First-principles data

transition state in the aqueous cleavage of the Ti-N bond of Ti(OOH)(OH)2-NHTi(OH)3 (a cluster model of titanium nitride in peroxide) by water, 3 further explicit waters, in pure water, hydrolysis; at this point: Ti-O forms, Ti-N breaks and H transfer / ωB97M-V/SMD//B3LYP-D4 / Wiberg bond index of the Ti–N bond to the leaving group 0.08 / IAO charge on the central Ti atom 1.48 e / IAO atomic charge on the departing N atom -0.91 e / Wiberg bond order (WBO) of the forming titanium–oxygen bond 0.34
second transition state in the aqueous cleavage of the Ti-N bond of Ti(NH2)3-NHTi(NH2)3 (a cluster model of a nitrogen-rich nitride of Ti) by HF2⁻, 3 further explicit waters, etchant at 1 mol/L, a path on which the metal first binds the new group; at this point: Ti-N breaks / ωB97M-V/SMD//B3LYP-D4 / Wiberg bond index of the Ti–N bond to the leaving group 0.04 / IAO charge on the central Ti atom 1.32 e / IAO atomic charge on the departing N atom -0.94 e
the intermediate in the aqueous cleavage of the Ti-N bond of TiF3-NH2 (a cluster model of the oxidised surface of a nitride of Ti) by HF with H3O⁺, 3 further explicit waters, etchant at 1 mol/L, its parts already together, a path on which the metal first binds the new group; at this point: with the bond whole and a new group other than water on the metal / ωB97M-V/SMD//B3LYP-D4 / Wiberg bond index of the Ti–N bond to the leaving group 0.38 / IAO charge on the central Ti atom 1.66 e / IAO atomic charge on the departing N atom -0.79 e / bond order (Wiberg) of the new Ti–O linkage 0.36
the first transition state in the aqueous cleavage of the Ti-N bond of TiF3-NH2 (a cluster model of the oxidised surface of a nitride of Ti) by F⁻, 3 further explicit waters, etchant at 1 mol/L, a path on which the metal first binds the new group; at this point: Ti-F forms / ωB97M-V/SMD//B3LYP-D4 / Wiberg bond index of the Ti–N bond to the leaving group 0.36 / IAO charge on the central Ti atom 1.63 e / IAO atomic charge on the departing N atom -0.80 e / Wiberg bond order (WBO) of the forming titanium–fluorine bond 0.08